First-principles data

| Crystal | Space group | System | Functional | Bader charge of Se [e] | Shortest Se-Al distance [Å] | Expansion normal to the sheet [Å] |
|---|---|---|---|---|---|---|
| Al | Fm-3m, cubic | cleavage along a (111) plane doped with Se at Al sites, Se in the uncleaved crystal, Se areal density 3.63 nm⁻², i.e. 1 per 4 primitive 2D cells, uncharged cell, interlayer spacing 2.30 Å at the cut | r2SCAN | -1.68 | 2.456 | 0.27 |